Computed values

HfMoSe2Te2 (P2/m) by RPBE -> density of electronic states g(E) within roughly 0.2 eV on either side of the Fermi level 0.660 states/eV per atom